{"compound": "Na6ZnS4", "space_group": "P63mc", "method": "r²SCAN", "electronic dielectric constant": 3.62}
{"compound": "TiHf2S6", "space_group": "P-31m", "method": "r²SCAN", "electronic dielectric constant": 9.49}
{"compound": "AgBiS2", "space_group": "C2/m", "method": "r²SCAN", "electronic dielectric constant": 12.81, "lowest optical phonon frequency at Γ [cm⁻¹]": 16, "frequency of the highest optical mode at the Γ point (LO–TO splitting included) [cm⁻¹]": 271, "mean infrared-active phonon frequency [cm⁻¹]": 30}
{"compound": "BaTi2O5", "space_group": "C2/m", "method": "r²SCAN", "electronic dielectric constant": 5.10}
{"compound": "PdP4S5", "space_group": "P21/m", "method": "r²SCAN", "electronic dielectric constant": 6.26}
{"compound": "CsAuSe2", "space_group": "C2/c", "method": "r²SCAN", "electronic dielectric constant": 5.17}
{"compound": "V2Ca2O7", "space_group": "C2/m", "method": "r²SCAN", "electronic dielectric constant": 3.49, "lowest optical phonon frequency [cm⁻¹]": 119, "frequency of the highest optical mode at the Γ point (LO–TO splitting included) [cm⁻¹]": 992, "Pekar factor 1/ε∞ − 1/ε_0": 0.175}
{"compound": "UO3", "space_group": "Pm-3m", "method": "r²SCAN", "electronic dielectric constant": 5.81}